Computed values

According to B3LYP, GeSi2N4 (Pm) has a computed widest gap near the Fermi level of 5.712 eV and a computed gap between filled and empty levels of 5.712 eV.
At the WC level, a N(O) center in cuprite Cu2O (25% N) shows a computed widest gap near the Fermi level of 0.764 eV and a computed gap between filled and empty levels of 0.000 eV. As measured, undoped Cu2O (Pn-3m) has a band gap of 2.0 eV (0 K).
At the DFT-PBE level, an Al(Zn) center (site 1 of 5) in Zn5MgO6 (Cm) (1 in 15) shows a computed widest gap near the Fermi level of 1.099 eV and a computed gap between filled and empty levels of 0.000 eV.
According to DFT-PBE, a H(i)× center in AlCsO2 (Fd-3m) (32-atom cell) has a computed widest gap near the Fermi level of 2.651 eV and a computed gap between filled and empty levels of 0.000 eV.